Computed values

derived from G0W0@HSE06 predicts that KTlBiF6 (No. 143) has a widening of HSE06's gap by G0W0 of 1.93 eV.